Simulation summary

r2SCAN run on AsIn5NP3 (11-20) surface [R3m], 6.1 Å thick layer finished: ionisation energy = 5.2 eV
r2SCAN run on Br2Zn, neutral Br vacancy in a sheet, 36-atom supercell, Zn-rich conditions finished: ΔEf = 2.7 eV
B3LYP run on Cl5FRb2Re [I4mm], Br atom occupying a Cl lattice site (site 1 of 2), 1 of 20 replaced finished: calculated maximum gap around the Fermi energy = 2.834 eV, calculated electronic gap between occupied and empty levels = 2.834 eV, total spin magnetic moment of the cell = 12 μ_B, maximum spin magnetic moment on a single atom = 1.633 μ_B
PBEsol run on KLaS4Si [P21], neutral K-on-La antisite defect, periodic cell with 28 atoms (remark: doubtful: the moment doesn't fit the electron count, so bands are partly filled on this k-mesh) finished: total spin magnetic moment of the cell = 1.33 μ_B, maximum spin magnetic moment on a single atom = 0.084 μ_B